Simulation summary

Task: estimate the r2SCAN result for a (10-14)-oriented surface of LuHf2Os6 in R-3m.
Answer: surface energy 2.7 J/m²

Q: What does r2SCAN+rVV10 give for a (10-11)-oriented surface of Pb3Ir2S3 in R-3 (remark: may be polar)?
A: The surface energy is 1.0 J/m².